formula, space group, case, method, ¹⁷O HFC principal value A_ii (lowest in magnitude) [MHz], ¹⁷O HFC principal value A_ii (second largest in magnitude) [MHz], principal component of A(¹⁷O) with the largest absolute value [MHz], A_iso^core(¹⁷O) [MHz]
monoclinic HfO2, P21/c, "Al on Hf's site next to a vacancy of O, charge 0, spin 1/2, on the O site with 3 Hf at a mean 2.08 Å, about C1 symmetry, nucleus: O with 3 Hf at 2.06 to 2.10 Å, 2.1 Å from the atom with the most spin", HSE06, -3.54, -4.10, -13.8, 1.33
alpha-quartz silicon(IV) oxide, -, "defect pair of a fluorine interstitial defect and a carbon-on-oxygen substitution, charge 0, spin 1/2, about C1 symmetry, nucleus: O with 2 Si at 1.61 to 1.62 Å, 2.79 Å from the atom with the most spin", HSE06, -1.70, -1.78, -10.7, 2.18